DFT results

DFT-r2SCAN predicts that Ba4ClF7 [Pm] has an average Ba-site bond length (first coordination sphere) of 2.694 Å.
DFT-r2SCAN gives Ba₄Zn₂SbAsBi₂ [#8] an average Ba-site bond length (first coordination sphere) of 3.737 Å.
DFT-r2SCAN predicts that Ba₂La₂Ag₂SeS₅ [#8] has an average Ba-site bond length (first coordination sphere) of 3.234 Å.